Computed values

InGaZnO4 (amorphous, low density, 5.24 g/cm³), O atom (bonded to 2 In and 2 Zn; 3.63 Å from the defect) at interstitial H (charge -1; as a hydroxyl; nearest metals Ga at 2.5 Å, In at 2.6 Å, In at 2.8 Å, In at 2.8 Å and In at 3.1 Å)
functional: DFT (r2SCAN)
remark: such values missed their lab check; a learned potential made the glass; metals trap two of the electrons, and in HSE06 such forms are almost never as stable as charge +1
¹⁷O C_Q: -2.12 MHz
quadrupolar asymmetry: 0.84